First-principles data

crystal	theory	reactant Pt-P distance to the leaving group [Å]	overall Wiberg-Mayer bond order between the leaving ligand and the rest of the complex	relaxed force constant of the breaking bond [N/m]	net charge on the dissociating ligand in the undissociated reactant from Bader analysis [e]	electronic dissociation energy to unrelaxed fragments [kJ mol⁻¹]
gas-phase reaction PtCl2(PMe3)2 → PtCl2(PMe3) + PMe3	PBE0-D3(BJ)	2.292	0.53	178	0.43	261
gas-phase reaction Pt(CO)3(PEt3) → Pt(CO)3 + PEt3	PBE0-D3(BJ)	2.351	0.36	141	0.37	199
gas-phase reaction Pt(PMe3)3 → Pt(PMe3)2 + PMe3	PBE0-D3(BJ)	2.251	0.55	186	0.18	194